DFT results

junction between InAs0.8125P0.1875 and Cd0.3125Mg0.6875Se0.625Te0.375 (substrate: CdS0.75Te0.25(110))
functional: HSE06+SOC
remark: this method failed a lab check: barrier for electrons
electron barrier from the first layer into the second: 0.952 eV

junction between BaSnO3 and SrHf0.75Sn0.25O3 (substrate: Ba0.5Pb0.5SnO3(001))
functional: a dielectric-dependent hybrid+SOC
remark: this method failed a lab check: barrier for electrons
electron barrier from the first layer into the second: 3.35 eV

Si0.96875Sn0.03125/Si0.40625Ge0.59375 on Si(110)
functional: HSE06+SOC
electron barrier from the first layer into the second: 0.161 eV
hole barrier from the first layer into the second: -0.493 eV
calculated first layer's gap: 0.948 eV
calculated second layer's gap: 0.616 eV

junction between GaAs and In0.5625Ga0.4375P (substrate: In0.625Al0.375P(001))
functional: HSE06+SOC
electron barrier from the first layer into the second: 0.151 eV
hole barrier from the first layer into the second: 0.470 eV
calculated first layer's gap: 1.11 eV
calculated second layer's gap: 1.74 eV